{"formula": "clean (110) face of SnO2 in the rutile structure", "case": "surface Sn atom (bonded to 5 O, and to O of the adsorbate; 1.4 Å below the adsorbate-free surface's top heavy atom; one of 2 alike) beside reacted acetylacetone (enol) (split into C5H7O2 (on Sn) and H (on O)), coverage 0.78 × 10¹⁴ cm⁻²", "xc": "HSE06 ΔSCF on r²SCAN+rVV10 geometries", "remark": "its lab check passed, but had no case like this; other products may be lower", "core-level Sn 3d5/2 binding-energy shift (relative to the substrate's own line) [eV]": 0.20}
{"formula": "clean (110) surface of InP", "case": "Sn atom (in C6H18N3Sn; bonded to 3 N) of reacted Sn(NMe2)4 (split into C6H18N3Sn (on In) and C2H6N (on P)), coverage 0.68 × 10¹⁴ cm⁻²", "xc": "r²SCAN ΔSCF on r²SCAN+rVV10 geometries", "remark": "not checked against measurements; other products may be lower", "core-level Sn 3d5/2 binding-energy shift (relative to Sn bonded to 4 N in gaseous Sn(NMe2)4) [eV]": -0.93, "initial-state part of the Sn 3d5/2 shift (relative to Sn bonded to 4 N in gaseous Sn(NMe2)4) [eV]": 0.33, "final-state (screening) part of the Sn 3d5/2 shift (relative to Sn bonded to 4 N in gaseous Sn(NMe2)4) [eV]": -1.26}